First-principles data

| formula | functional | remark | result |
|---|---|---|---|
| one Cr atom on a free-standing octahedral (1T) TiS$_{2}$ monolayer missing one S atom from its upper face | HSE06+rVV10 on r2SCAN+rVV10 geometries | not checked against measurements; assumes that the spin changes freely | activation energy for passing through the sheet from above, starting from the landing site 1.62 eV; activation energy for passing through the sheet from below, starting from the landing site 1.90 eV |
| one Fe atom on free-standing pristine monolayer h-BN | RPBE on r2SCAN+rVV10 geometries | not checked against measurements; assumes that the spin changes freely | trans-sheet penetration energy barrier measured from the as-landed position 4.60 eV |
| one Zr adatom on free-standing monolayer 1H-MoS$_{2}$ with three vacant S columns around one ring | r2SCAN+rVV10 | not checked against measurements; assumes that the spin changes freely; leaving the opening costs more | trans-sheet penetration energy barrier measured from the as-landed position 2.51 eV |
| isolated Na atom on defective free-standing ML 1H-MoSe$_{2}$ (one V_Se, upper Se sublayer) | r2SCAN+rVV10 | not checked against measurements | activation energy for passing through the sheet from above, starting from the landing site 5.75 eV; activation energy for passing through the sheet from below, starting from the landing site 5.27 eV |
| single Hf atom on unsupported 1H-phase WS$_{2}$ monolayer with a pore left by removing one W and its full shell of six S | rev-vdW-DF2 on r2SCAN+rVV10 geometries | not checked against measurements; the empty opening is metastable; leaving the opening costs more | trans-sheet penetration energy barrier measured from the as-landed position 0.19 eV |
| Bi (single atom) / free-standing pristine 1L 1T-HfSe$_{2}$ | RPBE on r2SCAN+rVV10 geometries | not checked against measurements; may not be converged; assumes that the spin changes freely | trans-sheet penetration energy barrier measured from the as-landed position 2.79 eV |
| free-standing defect-free graphene with one Na adatom, at 6% biaxial tensile strain | r2SCAN+rVV10 | not checked against measurements | trans-sheet penetration energy barrier measured from the as-landed position 10.86 eV |
| one Cu atom on free-standing pristine hexagonal bilayer SiO2 | r2SCAN+rVV10 | not checked against measurements; a trap on the path costs more to leave | trans-sheet penetration energy barrier measured from the as-landed position 0.13 eV |
| one Mg atom on suspended single-layer 1T-ZrS$_{2}$ with a closest-spaced pair of V_S, one per face | r2SCAN+rVV10 | not checked against measurements; the empty opening is metastable | trans-sheet penetration energy barrier measured from the as-landed position 1.58 eV |
| single Cu atom on defective monolayer h-BN (free-standing, 4-atom vacancy: one B and its three first neighbours) | r2SCAN+rVV10 | not checked against measurements; the atom falls into the opening, which then holds it; leaving the opening costs more | trans-sheet penetration energy barrier measured from the as-landed position 0.00 eV |
| one Sb atom on free-standing graphene with a four-atom hole (one C and its three neighbours) whose 6 rim atoms each carry one H | HSE06+rVV10 on r2SCAN+rVV10 geometries | not checked against measurements | trans-sheet penetration energy barrier measured from the as-landed position 1.09 eV; activation energy for penetration of the sheet from its lowest-energy site 1.23 eV |
| one Cl atom on free-standing pristine monolayer h-BN | HSE06-D3(BJ) on r2SCAN+rVV10 geometries | r2SCAN+rVV10 missed the one such barrier measured; bonds of the sheet break open; the atom probably desorbs more easily than it passes; partly strain, at r2SCAN+rVV10's lattice constant | energy barrier from its landing spot through the sheet to the opposite side 9.69 eV |
| one Pb atom on suspended single-layer 1T-ZrS$_{2}$ with a closest-spaced pair of V_S, one per face | HSE06+rVV10 on r2SCAN+rVV10 geometries | not checked against measurements; may not be converged; the empty opening is metastable; assumes that the spin changes freely | trans-sheet penetration energy barrier measured from the as-landed position 0.75 eV |
| one Ni atom on free-standing pristine monolayer h-BN, at 4% biaxial tension | HSE06+rVV10 on r2SCAN+rVV10 geometries | not checked against measurements | trans-sheet penetration energy barrier measured from the as-landed position 3.79 eV |
| single Sb atom on free-standing monolayer 1H-MoS$_{2}$ with one S of the top layer substituted by O | HSE06+rVV10 on r2SCAN+rVV10 geometries | not checked against measurements; assumes that the spin changes freely | activation energy for passing through the sheet from above, starting from the landing site 5.47 eV; activation energy for passing through the sheet from below, starting from the landing site 5.33 eV |
| Ag adatom on a free-standing InSe monolayer containing a single top-layer Se vacancy | rev-vdW-DF2 on r2SCAN+rVV10 geometries | not checked against measurements | activation energy for passing through the sheet from above, starting from the landing site 1.24 eV; activation energy for passing through the sheet from below, starting from the landing site 0.66 eV |